First-principles data

Q: What does r²SCAN+rVV10 give for the reaction O-H* + O-AlMe(OiPr)* → (O)2Al(OiPr)* + CH4 (later ligand exchange; following O-H* + AlMe2(OiPr) → O-AlMe(OiPr)* + CH4; the grafted Al is bonded to one O and one OH of the surface) on α-Al2O3(0001), hydroxylated, 15.3 bridging OH groups/nm² (1.37 nm² cell)?
A: The Bader charge of the reacting O atom at the transition state is -1.59 e, the Bader charge of the reacting H atom at the transition state is 0.45 e, the Bader charge of the reacting Al atom at the transition state is 2.57 e and the Bader charge of the reacting C atom at the transition state is -0.58 e.